monoclinic Ni$_8$GaB$_2$ in C2/m, no. 12
functional: r²SCAN
reflectivity at 450 nm: 52 %
reflectivity at 550 nm: 58 %
reflectivity at 633 nm: 62 %
reflectivity at 650 nm: 63 %

CdI2-type TiTe$_2$
functional: r²SCAN+rVV10
reflectivity at 450 nm: 37 %
reflectivity at 550 nm: 36 %
reflectivity at 633 nm: 33 %
reflectivity at 650 nm: 35 %

ScHf3N4 in Pm-3m
functional: r²SCAN
reflectivity at 450 nm: 78 %
reflectivity at 550 nm: 93 %
reflectivity at 633 nm: 95 %
reflectivity at 650 nm: 95 %

rhombohedral Y$_3$Pt$_7$Ag$_2$ in R$\bar{3}$m, no. 166
functional: r²SCAN
reflectivity at 450 nm: 63 %
reflectivity at 550 nm: 61 %
reflectivity at 633 nm: 58 %
reflectivity at 650 nm: 58 %

Ba2InN in Cmcm
functional: r²SCAN+rVV10
reflectivity at 450 nm: 42 %
reflectivity at 550 nm: 44 %
reflectivity at 633 nm: 43 %
reflectivity at 650 nm: 42 %

tetragonal Zr$_4$PdGa in I422, no. 97
functional: r²SCAN
reflectivity at 450 nm: 55 %
reflectivity at 550 nm: 55 %
reflectivity at 633 nm: 59 %
reflectivity at 650 nm: 61 %

Y2Ni2In in Cmmm
functional: r²SCAN
reflectivity at 450 nm: 49 %
reflectivity at 550 nm: 52 %
reflectivity at 633 nm: 56 %
reflectivity at 650 nm: 57 %

cubic TbB$_6$ in Pm$\bar{3}$m, no. 221
functional: r²SCAN
reflectivity at 450 nm: 26 %
reflectivity at 550 nm: 12 %
reflectivity at 633 nm: 16 %
reflectivity at 650 nm: 37 %

Pd5Cu2Au4 in C2/m
functional: r²SCAN
reflectivity at 450 nm: 54 %
reflectivity at 550 nm: 60 %
reflectivity at 633 nm: 64 %
reflectivity at 650 nm: 65 %

L21 ScCu$_2$In
functional: r²SCAN
reflectivity at 450 nm: 33 %
reflectivity at 550 nm: 42 %
reflectivity at 633 nm: 55 %
reflectivity at 650 nm: 56 %

tetragonal CeMg in P4/mmm, no. 123
functional: r²SCAN
reflectivity at 450 nm: 54 %
reflectivity at 550 nm: 57 %
reflectivity at 633 nm: 55 %
reflectivity at 650 nm: 56 %

tetragonal Ti$_5$MoRh$_4$ in P4/mmm, no. 123
functional: r²SCAN
reflectivity at 450 nm: 47 %
reflectivity at 550 nm: 51 %
reflectivity at 633 nm: 54 %
reflectivity at 650 nm: 55 %

tetragonal BaRh$_2$GaSn in I4mm, no. 107
functional: r²SCAN
reflectivity at 450 nm: 48 %
reflectivity at 550 nm: 50 %
reflectivity at 633 nm: 48 %
reflectivity at 650 nm: 49 %

orthorhombic Ca$_2$Zn$_3$Sn in Fmmm, no. 69
functional: r²SCAN
reflectivity at 450 nm: 48 %
reflectivity at 550 nm: 61 %
reflectivity at 633 nm: 65 %
reflectivity at 650 nm: 65 %

tetragonal BaCu$_8$As$_4$ in I4/m, no. 87
functional: r²SCAN
reflectivity at 450 nm: 45 %
reflectivity at 550 nm: 44 %
reflectivity at 633 nm: 42 %
reflectivity at 650 nm: 42 %

tetragonal Sc$_2$Ni$_2$Rh$_4$C in I4/mmm, no. 139
functional: r²SCAN
reflectivity at 450 nm: 52 %
reflectivity at 550 nm: 56 %
reflectivity at 633 nm: 57 %
reflectivity at 650 nm: 57 %

orthorhombic La$_3$As$_2$Se in Immm, no. 71
functional: r²SCAN+rVV10
reflectivity at 450 nm: 28 %
reflectivity at 550 nm: 30 %
reflectivity at 633 nm: 28 %
reflectivity at 650 nm: 27 %

cubic Hf$_6$AuIn in Pm$\bar{3}$, no. 200
functional: r²SCAN
reflectivity at 450 nm: 58 %
reflectivity at 550 nm: 67 %
reflectivity at 633 nm: 69 %
reflectivity at 650 nm: 69 %

orthorhombic Sr$_2$Ag$_5$Al$_3$ in Ibam, no. 72
functional: r²SCAN
reflectivity at 450 nm: 63 %
reflectivity at 550 nm: 65 %
reflectivity at 633 nm: 67 %
reflectivity at 650 nm: 68 %

Y2ScIr2 in P4/mbm
functional: r²SCAN
reflectivity at 450 nm: 55 %
reflectivity at 550 nm: 53 %
reflectivity at 633 nm: 55 %
reflectivity at 650 nm: 56 %

rhombohedral NaCd$_4$As$_3$ in R$\bar{3}$m, no. 166
functional: r²SCAN
reflectivity at 450 nm: 43 %
reflectivity at 550 nm: 35 %
reflectivity at 633 nm: 40 %
reflectivity at 650 nm: 41 %

orthorhombic Sc$_2$InSi in Amm2, no. 38
functional: r²SCAN
reflectivity at 450 nm: 43 %
reflectivity at 550 nm: 48 %
reflectivity at 633 nm: 45 %
reflectivity at 650 nm: 44 %

hexagonal Nb$_5$Ge$_3$B in P6$_3$/mcm, no. 193
functional: r²SCAN
reflectivity at 450 nm: 48 %
reflectivity at 550 nm: 52 %
reflectivity at 633 nm: 55 %
reflectivity at 650 nm: 55 %

Ba2MgAu3Zn4 in P-4m2
functional: r²SCAN
reflectivity at 450 nm: 58 %
reflectivity at 550 nm: 65 %
reflectivity at 633 nm: 70 %
reflectivity at 650 nm: 69 %